Simulation summary

We ran r2SCAN meta-GGA on the (10-11) surface of Sc2Fe3Al (P63/mmc) and found that its electron work function is 3.30 eV. We ran r2SCAN+rVV10 on the (100) surface of Sm2PbTe (I41/amd) and found that its electron work function is 3.78 eV.